{"compound": "e + RuF(CO)2 → CO + RuF(CO)+ + 2e (dissociative ionization, gas phase)", "method": "B2GP-PLYP-D3(BJ)//ωB97X-D3(BJ)", "remark": "not checked against measurements; a ground state's spin is unsure", "thermochemical threshold E_th(0 K) [eV]": 11.32}